Simulation summary

formula & symmetry & functional & magnetization M [μB per atom] \\
\hline
L10 PdPt & P4/mmm & r²SCAN & 0.27 \\
Sc-Zr compound Sc$_2$Zr & Cmcm, No. 63 & r²SCAN & 0.20 \\
copper mercury fluoride CuHgF$_4$ & I4/mcm, No. 140 & r2SCAN+U & 0.00 \\
V-Rh-Pt compound V$_5$Rh$_4$Pt & P4/mmm, No. 123 & r²SCAN & 0.00 \\
C$_4$H$_{12}$CuN$_{10}$O$_8$ & P2$_1$/c, No. 14 & r2SCAN+rVV10 & 0.03 \\
Ti-Au-Ga compound Ti$_{12}$AuGa$_3$ & Pmmm, No. 47 & r²SCAN & 0.00 \\
V-Fe-Pt compound VFePt$_2$ & Pmmn, No. 59 & r²SCAN & 0.40 \\
cadmium ruthenium oxide CdRu$_2$O$_6$ & P-31m, No. 162 & r²SCAN & 0.00 \\